Crystal & Space group & System & Method & Remark & E_form [eV] \\
\hline
LiCuAl2Se4 & I-42m & V_Li^{0}, 32-atom supercell, elemental reference states & r2SCAN & - & 2.65 \\
Y5Ag2In & I4/mcm & neutral Y vacancy (14-fold site), 32-atom cell, from the pure elements & LDA & doubtful: it includes the strain energy of another functional's geometry & 1.93 \\
TiMo3C2N2 & P3m1 & V_N^{0} (next to 6 Mo), 32-atom supercell, elemental reference states & PET-OMat-S (machine-learned potential) & - & 2.12 \\
Y2Sc2O & P4/mmm & V_Sc^{0} (14-fold site), 30-atom supercell, elemental reference states & HSE06 & doubtful: it includes the strain energy of another functional's geometry & 2.91 \\
ScIrAu2 & P4/mmm & H_i^{0}, 32-atom supercell, elemental reference states & LDA & doubtful: it includes the strain energy of another functional's geometry & 0.20 \\
YAu2Ga2 & I4/mmm & Y_Ga^{0}, 25-atom supercell, elemental reference states & r2SCAN & - & 0.11 \\
Al3PO7 & R3m & V_O^{0} (4-fold site), 33-atom supercell, elemental reference states & MACE-MPA-0 (machine-learned potential) & - & 5.67 \\
Rb2PtAs2 & C2/c & Li_i^{0}, 30-atom supercell, elemental reference states & PBEsol & - & 0.38 \\
Ca3Pt7Cu2 & C2/m & Cu_Pt^{0} (6-fold site), 36-atom supercell, elemental reference states & PBEsol & - & 0.62 \\
In6ReO12 & R-3 & H_i^{0}, 38-atom supercell, elemental reference states & MACE-MPA-0 (machine-learned potential) & - & 0.03 \\
BaTiF5 & C2/c & neutral H interstitial, 42-atom cell, from the pure elements & r2SCAN & - & 1.06 \\
MgY3Pd4 & P4/mmm & Pd_Mg^{0}, 32-atom supercell, elemental reference states & PBEsol & - & 0.41 \\